{"compound": "tetragonal RuCo4InGa2", "space_group": "#139", "method": "PBEsol", "magnetization M [μB/atom]": 0.1}
{"compound": "FeCo4Pt", "space_group": "P6/mmm", "system": "(10-10) surface, 3.5 Å film", "method": "r2SCAN", "magnetization M [μB/atom]": 1.9}
{"compound": "Co3Pt4Ni2", "system": "(100) slab, film thickness ~8 Å, plane indexed on the ordered lattice, Al replacing the outermost Pt atoms", "method": "r2SCAN", "magnetization M [μB/atom]": 0.9}
{"compound": "AgMnSe2", "space_group": "P-3m1", "system": "(10-10) surface, 6.5 Å film", "method": "r2SCAN+rVV10", "magnetization M [μB/atom]": 1.0}
{"compound": "tetragonal Ti5MnRh4(110) slab", "space_group": "#123", "system": "6.3 Å thick layer", "method": "PBEsol", "magnetization M [μB/atom]": 0.0}
{"compound": "orthorhombic TmAgSe2", "space_group": "#19", "method": "mBEEF", "magnetization M [μB/atom]": 0.5}
{"compound": "tetragonal TaFe2Pt(100) slab", "space_group": "#119", "system": "7.4 Å thick layer", "method": "r2SCAN", "magnetization M [μB/atom]": 1.2}
{"compound": "orthorhombic ScNi5", "space_group": "#65", "method": "r2SCAN", "magnetization M [μB/atom]": 0.3}
{"compound": "half-Heusler HoNiBi(110) slab", "system": "4.5 Å thick layer", "method": "PBEsol", "magnetization M [μB/atom]": 1.3}
{"compound": "hexagonal VSn2(0001) slab", "space_group": "#180", "system": "7.3 Å thick layer", "method": "HSE12", "magnetization M [μB/atom]": 1.0}
{"compound": "rhombohedral FeIr2Pd(11-20) slab", "space_group": "#160", "system": "4.0 Å thick layer", "method": "r2SCAN", "magnetization M [μB/atom]": 0.9}
{"compound": "hexagonal HfMn2O3", "space_group": "#190", "method": "HSE03", "magnetization M [μB/atom]": 1.3}
{"compound": "monoclinic VSnS2Se2", "space_group": "#10", "system": "two-dimensional structure, 2L", "method": "PBEsol+SOC", "remark": "doubtful: the cells may differ in a second way, such as a distortion that only some of them made, so their differences needn't come from the stated change", "magnetization M [μB/atom]": 0.1}
{"compound": "tetragonal LaCo2P2(100) slab", "space_group": "#129", "system": "4.0 Å thick layer", "method": "PBEsol", "magnetization M [μB/atom]": 0.1}
{"compound": "hexagonal FeCoSi(10-10) slab", "space_group": "#189", "system": "10.1 Å thick layer", "method": "HISS", "remark": "doubtful: the run may have ended in a false, metastable or unconverged electronic or spin state", "magnetization M [μB/atom]": 1.3}
{"compound": "cubic Hf2MnRh(110) slab", "space_group": "#225", "system": "11.2 Å thick layer", "method": "HSE06", "magnetization M [μB/atom]": 0.3}
{"compound": "CrPt3", "space_group": "P63/mmc", "system": "(0001) surface, 4.5 Å film", "method": "PBEsol", "magnetization M [μB/atom]": 0.7}
{"compound": "monoclinic FePtNi(001) slab", "space_group": "#5", "system": "10.6 Å thick layer", "method": "r2SCAN", "magnetization M [μB/atom]": 1.4}
{"compound": "monoclinic Fe4Pt2Pd3(100) slab", "space_group": "#12", "system": "12.0 Å thick layer", "method": "HSE06", "magnetization M [μB/atom]": 1.7}
{"compound": "cubic Cr2FeAl(110) slab", "space_group": "#216", "system": "4.0 Å thick layer", "method": "r2SCAN", "remark": "doubtful", "magnetization M [μB/atom]": 0.7}
{"compound": "tetragonal IrCo(001) slab", "space_group": "#141", "system": "7.4 Å thick layer", "method": "r2SCAN", "magnetization M [μB/atom]": 1.2}
{"compound": "Heusler ErAg2In(110) slab", "system": "4.9 Å thick layer", "method": "PBEsol", "magnetization M [μB/atom]": 0.6}
{"compound": "tetragonal HfZr3VN5(110) slab", "space_group": "#107", "system": "9.0 Å thick layer", "method": "PBEsol", "remark": "not the ground state", "magnetization M [μB/atom]": 0.0}
{"compound": "MgFe4Sn6", "space_group": "I-42m", "system": "(100) surface, 9.8 Å film", "method": "HSE06", "magnetization M [μB/atom]": 1.0}